Calculated properties

According to BEEF-vdW, Cu2In2TeS3 (No. 5) has a mixing enthalpy with respect to I-42d CuInS2 and I-42d CuInTe2 of 26.71 meV per atom.